Calculated properties

With PET-OMat-S (machine-learned potential), we obtain for LuGa3 (Pm-3m) (+3% [111] uniaxial strain) a ΔE vs. the undeformed cell of 4.269 meV/atom and a uniaxial stress (+ tensile, − compressive) of 2.353 GPa.
Calculations on hexagonal La2O3 (P-3m1) (+3% biaxial strain in the (0001) plane, other dimensions held) with revPBE yield a ΔE vs. the undeformed cell of 25.73 meV/atom and an average in-plane normal stress (+ tensile, − compressive) of 7.467 GPa.
With PBE, we obtain for delafossite LaCuO2 (R-3m) (+1.5% biaxial strain in the (0001) plane, other dimensions held) a ΔE vs. the undeformed cell of 5.371 meV/atom and an average in-plane normal stress (+ tensile, − compressive) of 3.015 GPa.
With SevenNet-0 (machine-learned potential), we obtain for NaH (Fm-3m) (+1% biaxial strain in the (001) plane, other dimensions held) a ΔE vs. the undeformed cell of 0.497 meV/atom and an average in-plane normal stress (+ tensile, − compressive) of 0.551 GPa.
Calculations on 3C-SiC (F-43m) (under biaxial strain of +0.5% in the (001) plane) with PET-MAD-S 1.6 (machine-learned potential) yield a ΔE vs. the undeformed cell of 0.630 meV/atom and an average in-plane normal stress (+ tensile, − compressive) of 1.936 GPa.
With PBE+D3(BJ), we obtain for Ga2PSb (P-4m2) (+3% biaxial strain in the (001) plane, other dimensions held) a ΔE vs. the undeformed cell of 18.73 meV/atom and an average in-plane normal stress (+ tensile, − compressive) of 3.817 GPa.
Calculations on ordered W0.25Mo0.75S2 (Imm2) (+1.5% strain along [100], no Poisson relaxation) with PET-OMat-S+D3(BJ) (machine-learned potential) yield a ΔE vs. the undeformed cell of 2.622 meV/atom and a uniaxial stress (+ tensile, − compressive) of 3.120 GPa.
Calculations on AgAlSSe (R3m) (+1.5% biaxial strain in the (0001) plane) with PBEsol yield a ΔE vs. the undeformed cell of 3.162 meV/atom and an average in-plane normal stress (+ tensile, − compressive) of 1.533 GPa.